Computed values

[LAK on r2SCAN geometries] a-InGaZnO₄ at a low density of 5.24 g/cm³, 24 In atoms, quenched structure 1, no defects (remark: such values missed their lab check, which had only other elements; a learned potential made the glass): mean absolute ¹¹⁵In quadrupolar coupling constant C_Q over all sites = 223 MHz, site-averaged magnitude of the ¹¹⁵In NMR quadrupolar coupling C_Q (18 sites with 5 O in the first coordination shell) = 235 MHz, site-averaged magnitude of the ¹¹⁵In NMR quadrupolar coupling C_Q (4 sites with 6 O in the first coordination shell) = 159 MHz
[DFT-r2SCAN] In-Ga-O in the amorphous phase (In:Ga at. ratio 1:1), In atom (bonded to 6 O; 3.98 Å from the defect) at an O vacancy holding one H (charge -1; as H on metal; the missing O was bonded to 4 In; nearest metals In at 2.1 Å, In at 2.3 Å, In at 2.3 Å, In at 2.6 Å and Ga at 3.1 Å) (remark: not checked against measurements; a learned potential made the glass; it may ionize in a larger cell; metals trap two of the electrons, and in HSE06 such forms are almost never as stable as charge +1; without the cell's charged background, about 0.2 eV higher per unit of positive charge; with the core hole its sign may differ): initial-state indium 1s core-electron binding energy minus its mean value in the film without defects = -0.08 eV, ΔE_B(In 1s, initial state) with respect to the same site in the defect-free cell = -0.09 eV
[RPBE//rev-vdW-DF2] the reaction C2H2* → 2 CH* on Ru(10-15): activation energy (E_a) relative to the adsorbed reactant state = 1.04 eV, energy of the activated complex relative to the reactant in the gas phase = -1.41 eV
[PBEsol ΔSCF on r2SCAN+rVV10 geometries] hydroxylated anatase TiO₂(001) slab with 4.7 terminally bound OH per nm² of surface, Cl atom (in Cl3Hf; bonded to Hf; Cl-Hf 2.35 Å; one of 2 alike) of the adsorbed product of the step O-H* + HfCl4 → O-HfCl3* + HCl, surface concentration Γ = 0.78 nm⁻² (remark: its lab check passed, but had no case like this; the real surface's full reconstruction is left out; the product may have lower forms): E_B(Cl 2p3/2) (adsorbate-free surface E_vac = 0, calibrated to one experimental line) = 203.81 eV
[B2GP-PLYP-D3(BJ)//ωB97X-D3(BJ)] gas-phase dissociative electron attachment e⁻ + Hf(MeCp)Me → HfMe⁻ + MeCp (remark: not checked against measurements): thermodynamic energy threshold E_thr at 0 K = 4.39 eV
[ωB97M-V//r2SCAN+rVV10] amorphous Si3N4 with 4.3 NH2 and 4.3 NH per nm², full inhibitor layer of hexafluoroacetylacetone (enol) (bound by Hhfac + NH2* → C5HO2F6* + NH3), 1.16 nm² cell, 1.7 molecules per nm² (remark: r2SCAN+rVV10 missed its lab check on layers' densities and losses; one patch of a glass that a learned potential made; the slab has a lower form): mean reaction energy per molecule = -0.83 eV, reaction energy of putting back the most weakly held molecule = -0.86 eV
[optB88-vdW on rev-vdW-DF2 geometries] clean (1̄11) surface of monoclinic HfO₂, ordered monolayer of the amine C4H11N (R-NH2 → RNH2*, R = butyl), Γ = 4.58 molecules nm⁻², 2/cell (remark: not checked against measurements): ΔE_rxn per molecule (vs uncoated surface + gas, negative if favourable) = -1.54 eV
[a collision-limit estimate on r2SCAN-D4//PBE0-D3(BJ)] the gas-phase reaction AuMe3(vtms) → AuMe3 + SiMe3(vinyl), vtms: vinyltrimethylsilane (remark: not checked against measurements; at the collision or kT/h limit): log10 of the upper-bound first-order rate constant (s⁻¹) in the high-pressure limit at 400 °C = 13.1
[collision-limit rate theory on ωB97M-V//ωB97X-D3(BJ)] gas-phase ligand exchange Mo(N(CH3)2)4 + Al(CH3)2Cl → Mo(N(CH3)2)3Cl + Al(N(CH3)2)(CH3)2 (remark: not checked against measurements; no saddle was found, and the real rate may be far lower): log10 of an upper limit on the reaction probability per collision at 100 °C in the high-pressure limit = -0.8, log10 of an upper limit on the reaction probability per collision at 200 °C in the high-pressure limit = -0.5, log10 of an upper limit on the reaction probability per collision at 300 °C in the high-pressure limit = -0.4, log10 of an upper limit on the reaction probability per collision at 400 °C in the high-pressure limit = -0.3
[LAK on r2SCAN geometries] amorphous oxide with a metal composition of In:Ga:Zn = 1:3:6, O atom (bonded to 1 In, 1 Ga and 1 Zn; to 1 Ga and 2 Zn without the defect; 3.73 Å from the defect) at an O vacancy (charge +2; the missing O was bonded to 1 Ga and 3 Zn; nearest metals Zn at 2.0 Å, Zn at 2.5 Å, Zn at 2.7 Å, Ga at 2.8 Å and Ga at 3.1 Å) (remark: such values missed their lab check; a learned potential made the glass; includes a lasting rearrangement of the glass): nuclear quadrupole coupling constant C_Q of ¹⁷O = 3.69 MHz
[LC-ωPBE-D3(BJ)/SMD//B3LYP-D4] HF₂⁻-induced rupture of the Si–C bond of SiF₃-CH(SiH₃)₂ (a molecular model of SiC or SiCO) in aqueous media, microsolvated by 3 extra waters, 1 mol/L etchant, associative route (remark: this method missed its lab check): free energy of the pre-reaction complex with respect to the isolated reactants at 25 °C = 27.5 kJ/mol, first transition-state free energy referenced to the reactants at infinite separation (silicon–fluorine bond formation, 25 °C) = 33.8 kJ/mol, Gibbs free energy at 25 °C of adduct intermediate Int1 referenced to the infinitely separated reactants = -6.0 kJ/mol, free energy of the second transition state (Si–F bond formation and hydrogen transfer) with respect to the isolated reactants at 25 °C = 26.2 kJ/mol, free energy of intermediate 2 (an adduct) with respect to the isolated reactants at 25 °C = 18.8 kJ/mol, Gibbs energy of the third transition state relative to the separated reactants (Si-C breaks and 3 H transfers, 25 °C) = 106.4 kJ/mol
[RPBE//rev-vdW-DF2] PO* + * → O* + P* on Ir(211), with * a surface site (remark: not checked against measurements): energy change of the surface reaction, each species adsorbed on its own = -0.31 eV
[PBEsol ΔSCF on r2SCAN+rVV10 geometries] clean AlN(101̄0) slab, surface Al atom (bonded to 3 N, and to O of the adsorbate; 0.1 Å above the adsorbate-free surface's top heavy atom) beside reacted EtOH (split into C2H5O (on Al) and H (on N)), surface concentration Γ = 1.08 nm⁻² (remark: its lab check passed, but had no case like this; other products may be lower): Al 2p3/2 BE shift from the substrate signal = 0.34 eV
[r2SCAN+rVV10] low-cristobalite SiO₂(101) (single-silanol coverage: 4.9 nm⁻²), band of the O-H stretch of weakly hydrogen-bonded OH bonded to Si (one mode per cell) at the reacting site before the step O-H* + RuCp2 → O-Ru(C5H5)* + CpH, 1.6 nm² surface cell: average interatomic distance in the bonds that stretch = 0.968 Å, bond-parallel Cartesian force constant k_∥ between the two bonded atoms = 47.1 eV/Å², H···O hydrogen bond distance = 2.30 Å
[r2SCAN+rVV10] clean RuAl(110) slab, surface Ru atom (bonded to 6 Al and 4 Ru, and to O of the adsorbate; level with the adsorbate-free surface's top heavy atom) beside intact adsorbed EtCOOH, surface concentration Γ = 1.00 nm⁻²: shortest Ru-Al bond distance = 2.52 Å, longest Ru-Al bond distance = 2.67 Å, smallest bond length d(Ru–Ru) = 2.90 Å, maximum Ru–Ru bond length = 3.01 Å, d(Ru–O_ads) = 2.22 Å
[DFT-r2SCAN] amorphous In-Ga-Zn oxide (In:Ga:Zn = 3:1:2), In atom (bonded to 5 O at 2.03 to 2.28 Å), defect-free, quenched sample 6 (remark: such values missed their lab check, which had only other elements; a learned potential made the glass): nuclear quadrupole interaction constant C_Q(¹¹⁵In) = -319 MHz, electric-field-gradient (EFG) asymmetry η = 0.28